Simulation summary

gaseous RhBr4, name: rhodium tetrabromide; PBE0-D3(BJ)//ωB97X-D3(BJ) (remark: not checked against measurements; a ground state's spin is unsure); EA_ad 4.40 eV; anion vertical electron detachment energy (VEDE) 4.69 eV
Ga-Zn-O in the amorphous phase (Ga:Zn at. ratio 5:1), O atom (bonded to 2 Ga and 1 Zn; 3.96 Å from the defect) at interstitial H (charge -1; as a hydroxyl; nearest metals Zn at 2.4 Å, Ga at 2.4 Å, Ga at 2.9 Å, Ga at 3.1 Å and Ga at 3.6 Å); LAK on r2SCAN geometries (remark: such values missed their lab check; a learned potential made the glass; metals trap two of the electrons, and in HSE06 such forms are almost never as stable as charge +1; includes a lasting rearrangement of the glass); ¹⁷O C_Q 4.67 MHz
monoclinic HfO2 (P2_1/c), vanadium atom occupying a Hf lattice site, spin-polarized, total moment 1 μB at charge state +2 and 0 μB at charge state +1; r²SCAN (remark: the same atoms are lower as another defect; one charge would lose its carrier to a band; from an extrapolated curve; such values missed their lab check); E(q = +2, Req of q = +1) − E(q = +2, Req of q = +2) 0.84 eV; S (q = +2, from the q = +1 geometry) 28
diamond cubic Si (Fd-3m), C on Si's site next to interstitial N, charge 0, C1 symmetry; RPBE at r2SCAN's lattice; average distance between the defect N and its 3 neighbouring Si atoms in a supercell of 64 lattice sites sampled at a single k-point 1.780 Å; average distance between the defect C and its 2 neighbouring Si atoms in a supercell of 64 lattice sites sampled at a single k-point 1.956 Å